LAK + Boltzmann transport with a constant mean free path run on tetragonal palladous oxide (#131), r2SCAN-relaxed structure (remark: the same calculation in r2SCAN missed its lab check; it has a gap, or nearly one, in some functional, so may be no metal; the mean Hall coefficient's sign depends on the scattering that is assumed) finished: ordinary R_H at 295 K (H ∥ a, low-field limit, negative if electron-like) = -8.65 ×10⁻¹⁰ m³/C, R_H (ordinary, B → 0, B ∥ c, T = 295 K, negative if electron-like) = 28.7 ×10⁻¹⁰ m³/C, direction-averaged ordinary low-field Hall coefficient R_H at 295 K (negative for electrons) = 3.81 ×10⁻¹⁰ m³/C